Simulation summary

With harmonic transition-state theory on optB88-vdW//rev-vdW-DF2, we obtain for C₂H₄* → CH₂CH* + H* on Ni(111) (remark: the same calculation in rev-vdW-DF2 missed its lab check on barriers) a log10 of the forward rate constant in s⁻¹ (200 °C) of 7.2, a log10 of the forward rate constant in s⁻¹ (300 °C) of 8.3, a log10 of the forward rate constant in s⁻¹ (400 °C) of 9.0, a log10 of the backward rate constant in s⁻¹ (300 °C, per site at unit coverages) of 8.3 and a log10 of the reaction probability per collision from the gas (300 °C) of -0.1.

With PBEsol ΔSCF on r2SCAN+rVV10 geometries, we obtain for an N atom (in C8H25HfN4; bonded to 2 C and Hf) of reacted Hf(NMe2)4 (turned into C8H25HfN4 (with H from the slab, on O)) on OH-covered 4H-SiC (0001) face (one OH per topmost silicon atom) (θ = 1.02 nm⁻²) (remark: its lab check passed, but had no case like this; an idealized termination; other products may be lower) a core-level N 1s binding energy (from the vacuum level of the adsorbate-free surface, calibrated to one measured line) of 402.48 eV.

With HSE06 on r2SCAN geometries, we obtain for an O atom (bonded to 1 In and 2 Ga; 3.43 Å from the defect) at an O vacancy holding two H (charge +2; as one H on metal and a hydroxyl; the missing O was bonded to 2 Ga and 1 Zn; nearest metals Ga at 1.8 Å, Zn at 2.0 Å, Ga at 2.7 Å, Zn at 3.1 Å and Zn at 3.6 Å) in a-InGaZnO₄ at a low density of 5.24 g/cm³ (remark: such values missed their lab check; a learned potential made the glass) a quadrupole coupling C_Q of ¹⁷O of 5.85 MHz.

With HSE06, we obtain for the Si_{Hf}–Hᵢ center in monoclinic HfO₂ (charge 0, spin 1/2, about C1 symmetry, nucleus: O with 3 Hf at 2.06 to 2.16 Å, 2.85 Å from the atom with the most spin) (remark: this charge is never the stable one) an isotropic ¹⁷O hyperfine coupling a of -20.1 MHz, an axial ¹⁷O hyperfine coupling b (A∥ = a + 2b) of -3.14 MHz, a quadrupole coupling eQVzz/h of ¹⁷O of -0.88 MHz, a field-gradient asymmetry η of 0.69, a net spin on the atom (in its Voronoi cell) of 0.025 electrons and a net s spin on the atom (in its PAW sphere) of 0.002 electrons.